{"formula": "BaTeI", "sg": "Immm", "xc": "PBEsol+D3(BJ)", "directionally averaged hole effective mass (harmonic mean) [mₑ]": 1.307}
{"formula": "TaNb6MoC4", "sg": "P3m1", "case": "neutral Ta-on-Mo antisite, 48-atom cell", "xc": "DFT (PBEsol)", "density of states N(E) averaged over approximately EF ± 0.4 eV [states/eV per atom]": 0.466}
{"formula": "HfZr₃Co₄Ni₄Zn₄", "sg": "P4̄3m", "xc": "r2SCAN meta-GGA", "density [g/cm3]": 9.063, "mean nearest-neighbor separation [angstrom]": 2.595, "lattice parameter a [angstrom]": 6.009, "average distance d_avg from Zr to the 8 nearest atoms [angstrom]": 2.606, "average distance d_avg from Hf to the 8 nearest atoms [angstrom]": 2.589}
{"formula": "Ba₄TaRu₃O₁₂", "sg": "R3̄m", "case": "neutral Ba vacancy (site 1 of 2), periodic cell with 40 atoms", "xc": "r2SCAN+D3(BJ)", "density of states N(E) averaged over approximately EF ± 0.4 eV [states/eV per atom]": 0.284, "DOS spin polarization near EF [%]": -58.00, "total spin moment ms of the cell [Bohr magnetons]": 7.992, "largest local magnetic moment (spin contribution) [Bohr magnetons]": 1.423}